Simulation summary

gaseous MnCp(CO)(N2), name: carbonyl(cyclopentadienyl)(dinitrogen)manganese by ωB97M-V//ωB97X-D3(BJ) (remark: a ground state's spin is unsure; spin-contaminated) -> change in the anion's energy on relaxing from the neutral's geometry -0.19 eV
Co [P63/mmc], in tension along [10-10], other stresses relaxed by r²SCAN (remark: past the first instability in PBEsol) -> true tensile stress (at 27.5% tensile strain) 22.5 GPa
W(110)-(2×1) with 0.5 ML of O in threefold hollow sites, surface W atom (bonded to O and 10 W, and to N of the adsorbate; 1.0 Å below the adsorbate-free surface's top heavy atom; one of 2 alike) beside the adsorbed product of the step Hf(NMe2)4 → Hf(NMe2)3* + NMe2*, adsorbate coverage of 0.88 per nm² by PBEsol ΔSCF on r²SCAN+rVV10 geometries (remark: its lab check passed, but had no case like this; the product may have lower forms) -> core-level W 4f7/2 binding energy (from the Fermi level, calibrated to one measured line) 31.52 eV, core-level W 4f7/2 binding-energy shift (relative to the substrate's own line) 0.13 eV
(111) face of bare rhodium, ordered monolayer of the phosphonic acid C11H26NO3P (R-PO(OH)2 → RPO3H* + ½ H2, R = 11-aminoundecyl), 4.02 molecules per square nanometre, with 1 in the computational cell by optB88-vdW on rev-vdW-DF2 geometries (remark: not checked against measurements; noisy by about 0.05 eV) -> work function of the uncoated surface 5.47 eV
the aqueous conversion of [Ce(C2HO4)(H2O)8]³⁺ (capped square antiprismatic, singlet, ligand bound by 1 carboxyl O, protonated at carboxyl O) to [Ce(C2HO4)(H2O)6]³⁺ (square antiprismatic, singlet, ligand bound by 2 carboxyl O, protonated at carboxyl O), balanced by liquid water; ligand, in any protonation state: oxalate by LC-ωPBE-D3(BJ)/SMD//B3LYP-D4 with no outer waters (remark: not checked against measurements) -> standard Gibbs energy change at 25 °C -23.8 kJ/mol
bare (110) surface of RuAl, ordered monolayer of the alkyne C14H26 (R-C≡CH → RCC* + ½ H2, R = dodecyl), 5.32 molecules per square nanometre, with 2 in the computational cell by optB88-vdW on rev-vdW-DF2 geometries (remark: not checked against measurements; r2SCAN+rVV10's magnetism here may be an artefact; noisy by about 0.05 eV) -> work function of the uncoated surface 4.91 eV
non-crystalline In–Ga–Zn oxide with [In]:[Ga]:[Zn] = 3:1:2, Zn atom (bonded to 4 O and 1 H; to 4 O without the defect; 1.70 Å from the defect) at an O vacancy holding two H (charge 0; as two H on metals; the missing O was bonded to 2 In, 1 Ga and 1 Zn; nearest metals In at 2.0 Å, In at 2.2 Å, Ga at 2.3 Å, Zn at 2.8 Å and Ga at 3.3 Å) by r²SCAN (remark: not checked against measurements; a learned potential made the glass; includes a lasting rearrangement of the glass; with the core hole its sign may differ) -> initial-state Zn 1s binding-energy shift (relative to its element's mean in the defect-free film) 0.28 eV, initial-state Zn 1s binding-energy shift (relative to the same atom without the defect) 0.77 eV
the reaction Ti(CH3CH(CH3)O)4* + H* → Ti(CH3CH(CH3)O)3* + CH3CH(CH3)OH* on Si-terminated C54-TiSi2(111) precovered with 13.2 H per nm², 1.82 nm² cell by RPBE//rev-vdW-DF2 (remark: the surface itself rearranges; the layer rearranges into a lower form than its reference; the layer has a lower arrangement that the search missed; the layer rearranges into a higher form than its reference, and a lower one may exist; the search may have missed a lower arrangement of the layer; may include a further rebuilding of the surface; the barrier may be too low, as DFT didn't follow the whole path) -> activation barrier from the separately adsorbed reactants 1.81 eV
zinc-blende gallium monoarsenide, (S_As–N_As) defect complex, charge +1, Cs symmetry, atom: the defect's S, with 4 Ga as neighbours by r²SCAN (remark: the cell may be too small) -> single-atom (Einstein) wavenumber (stiffest axis, with all other atoms held) 246 cm-1, single-atom (Einstein) wavenumber (middle axis, with all other atoms held) 237 cm-1, single-atom (Einstein) wavenumber (softest axis, with all other atoms held) 197 cm-1
zinc-blende gallium monophosphide [F-43m, #216], (H_i–Cd_Ga) defect complex, charge -1, spin 1/2, about C3v symmetry, nucleus: Ga with 4 P at 2.34 to 2.36 Å, 4.89 Å from the atom with the most spin, mean of 3 alike by HSE (remark: this charge is never the stable one) -> net spin on the atom (in its Voronoi cell) 0.005 electrons, net s spin on the atom (in its PAW sphere) 0.002 electrons, net p spin on the atom (in its PAW sphere) 0.001 electrons, net d spin on the atom (in its PAW sphere) 0.001 electrons
InGaZnO4 in the amorphous phase, Zn atom (bonded to 4 O; 3.80 Å from the defect) at an O vacancy with one H 2.2 Å away (charge -1; as H on metal; the missing O was bonded to 1 In, 1 Ga and 1 Zn; the metals nearest to the vacant site are In at 1.6 Å, Ga at 1.7 Å, Zn at 2.5 Å, Zn at 2.7 Å and Ga at 3.7 Å) by LAK on r²SCAN geometries (remark: such values missed their lab check; a learned potential made the glass; metals trap two of the electrons, and in HSE06 such forms are almost never as stable as charge +1) -> quadrupole coupling C_Q of ⁶⁷Zn 21.4 MHz
Si(100)-(2×1):H with H–Si–Si–H dimers, C atom (in C8H18N2Ni; bonded to 2 N and C) of the adsorbed product of the step Si-H* + Ni(iPr-amd)2 → Si-Ni(iPr-amd)* + HiPr-amd (iPr-amd = N,N'-diisopropylacetamidinato), adsorbate coverage of 0.85 per nm² by r²SCAN on r²SCAN+rVV10 geometries (remark: the product may have lower forms; less sure, as electrons probably drifted into a level that the hole pulls down) -> Bader charge of C (with the core hole, counting its charge) -0.22 e, adsorbate's gain of Bader electrons with the core hole (which overstates the charge transfer) 0.38
orthorhombic diantimony triselenide, Ru_i by r²SCAN+rVV10 with HSE06 band edges (remark: a lower state may be missing) -> zero phonon line (hole capture at charge -2) 0.76 eV, relaxation energy (hole capture at charge -2) 0.28 eV, mean phonon energy (hole capture at charge -2) 13 meV, classical barrier to nonradiative capture (hole capture at charge -2) 0.20 eV, emission width at 300 K (hole capture at charge -2) 0.29 eV
non-crystalline In–Ga–Zn oxide with [In]:[Ga]:[Zn] = 2:1:2, Zn atom (neighbours O at 2.03, 2.06, 2.19 and 2.50 Å; H at 1.57 Å; nearest metal Zn at 2.72 Å; 1.57 Å from the defect) at interstitial H (charge -1; as H on metal; nearest metals Zn at 1.6 Å, Ga at 2.9 Å, In at 3.0 Å, Zn at 3.0 Å and In at 3.5 Å) by LAK ΔSCF on r²SCAN geometries (remark: not checked against measurements; a learned potential made the glass; usually not the lowest form at this charge; without the cell's charged background, about 0.2 eV higher per unit of positive charge) -> core-level Zn 2p binding-energy shift (relative to its element's mean in the defect-free film) 0.17 eV
CH3CHOH on CO/Ir(111) at a precoverage of 7.8 CO/nm², 1.03 nm² surface supercell by rev-vdW-DF2 (remark: the layer rearranges into a higher form than its reference, and a lower one may exist) -> net Bader charge on the adsorbate -0.02 e, work function change on adsorption -0.47 eV, highest harmonic wavenumber of the adsorbate 3541 cm-1
amorphous ternary oxide containing indium and zinc in a mole ratio of 1 to 1, In atom (bonded to 5 O; 3.28 Å from the defect) at an O vacancy (charge +2; the missing O was bonded to 2 In and 2 Zn; nearest metals Zn at 2.1 Å, Zn at 2.2 Å, In at 2.3 Å, In at 2.8 Å and In at 3.3 Å) by LAK on r²SCAN geometries (remark: such values missed their lab check, which had only other elements; a learned potential made the glass) -> quadrupole coupling C_Q of ¹¹⁵In 305 MHz